triclinic K₂SSb₂Se₃ (space group P1, triclinic) (under an applied pressure of 4 GPa) was studied in PBEsol, where its CBM effective mass equals 0.26 m_e.